{"compound": "TiMo3CN3", "space_group": "P3m1", "method": "PBEsol", "ΔHf [eV per atom]": -0.65}